{"compound": "monoclinic Li2SiGeO5", "space_group": "Cc", "method": "WC", "remark": "doubtful: it includes the strain energy of another functional's geometry", "energy of mixing from Li2Si2O5 and Li2Ge2O5 in the Ccc2 structure [meV/atom]": 6.363}